At the PBEsol level, Zn8Pd6IrCo in I4/mmm, #139 shows a formation energy of -0.4 eV per atom.
At the PBEsol level, InKS2 in Pna21, #33 shows a formation energy of -0.9 eV per atom.
At the optB88-vdW level, Al2Ti2Hf in P4/mbm, #127 (remark: doubtful: it includes the strain energy of another functional's geometry) shows a formation energy of -0.3 eV per atom.
According to LDA, a 2D slab of Pt3SnS8 in P2/m, #10 (1 layer) (remark: doubtful: it includes the strain energy of another functional's geometry) has a formation energy of -0.5 eV per atom.
At the r2SCAN level, Ga3AlP2As2 in P-1, #2 shows a formation energy of -0.3 eV per atom.
At the MACE-MPA-0 (machine-learned potential) level, CaAu2GaAl in P4/nmm shows a formation energy of -0.6 eV per atom.
According to r2SCAN, ZrHf3Mg3 in P63/m, #176 has a formation energy of 0.1 eV per atom.
At the HSE06 level, Hf2Te3Se5 in Pm, #6 shows a formation energy of -0.8 eV per atom.
According to PBEsol, Zr4Pd2Bi5Sb in Fmm2 has a formation energy of -0.4 eV per atom.
At the r2SCAN level, Sb2S2Te in R3m, #160 (remark: doubtful: it includes the strain energy of another functional's geometry) shows a formation energy of -0.2 eV per atom.
According to r2SCAN, Zn3Cu2Rh2 in R-3m, #166 has a formation energy of -0.3 eV per atom.
According to PET-MAD-S 1.6+D3(BJ) (machine-learned potential), InNa4Br5 in I4/m, #87 has a formation energy of -1.7 eV per atom.
At the r2SCAN level, Zn2Co3Ge2 in R-3m, #166 shows a formation energy of 0.0 eV per atom.
According to PBEsol, Ba2La4As3N2 in I4/mmm has a formation energy of -1.3 eV per atom.
At the PBEsol level, AlCu2Zr5 in I4/mmm, #139 shows a formation energy of -0.2 eV per atom.
At the SevenNet-0 (machine-learned potential) level, Zr2Lu2O7 in C2/m, #12 shows a formation energy of -3.5 eV per atom.